- NiSi(010) (clean surface, Pnma indexing, b = shortest axis), In atom (bonded to Ni of the surface) of reacted InCl3 (split into In (on Ni) and 3 × Cl (on Si)), 0.89 nm⁻² coverage: RPBE ΔSCF on r2SCAN+rVV10 geometries (remark: its lab check passed, but had no case like this; the thin slab distorts; the surface is metastable, as it has a lower form; its calibration, in a metal, may not carry over; other products may be lower) In 3d5/2 core-level binding energy relative to E_F (calibrated against one experimental peak) 444.34 eV
- amorphous In-Ga-O with In:Ga = 1:5, O atom (bonded to 1 In and 2 Ga at 1.83 to 2.08 Å), pristine, quenched model 1: r2SCAN with semicore states (remark: such values missed their lab check; a learned potential made the glass) C_Q(¹⁷O) 5.55 MHz
- tetragonal Nb₅Ni₄P₄ (I4/m, tetragonal), at the r2SCAN equilibrium geometry: PBEsol ρ₀λ product along a (constant mean free path approximation) 24.5 ×10⁻¹⁶ Ω m², (ρ₀λ)_c, constant mean free path 20.4 ×10⁻¹⁶ Ω m², resistivity times electron mean free path (same λ for all states, from the directional mean of the conductivity) 23.0 ×10⁻¹⁶ Ω m²
- zincblende GaP, N at an interstitial site (Nᵢ), in the most stable geometry along its diffusion pathway: HSE06 (remark: not checked against measurements) algebraically smallest eigenvalue of P_ij, the elastic dipole tensor, in the 0 charge state (positive if the crystal expands) -1.9 eV, intermediate eigenvalue of the elastic dipole tensor in charge state 0 (positive for lattice expansion) 6.7 eV, elastic dipole tensor, max. principal value (q = 0, > 0 for expansion) 13.1 eV